Formula & Space group & Theory & Transverse acoustic velocity v$_{T}$ in polycrystalline form [km s⁻¹] & Debye temperature from elastic wave velocities [K] \\
\hline
YHf2B6 & R-3m & PET-OMAD-S (machine-learned potential) & 4.600 & 689.5 \\